Calculated properties

According to derived from diffusion Monte Carlo on cohesion (with LDA's fixed nodes, against r2SCAN+rVV10), Ca2Si in Fm-3m has a lowering of the cohesive energy by diffusion Monte Carlo of 0.40 eV per atom.